DFT results

A C atom (in C2H5Al; bonded to 2 H, C and Al) of the adsorbed product of the step O-H* + O-AlEt2* → (O)2AlEt* + C2H6 (earlier: AlEt3 monomer binds at O-H and loses Et as C2H6) on amorphous SiO$_{2}$ surface at a coverage of 4.1 OH per nm² (0.69 nm⁻² coverage) was studied in r2SCAN ΔSCF on r2SCAN+rVV10 geometries (remark: its lab check passed, but had no case like this; one small patch, and a learned potential made the glass; the surface is metastable, as it has a lower form; the product may have lower forms), where its core-level C 1s binding energy (from the vacuum level of the adsorbate-free surface, calibrated to one measured line) equals 290.07 eV.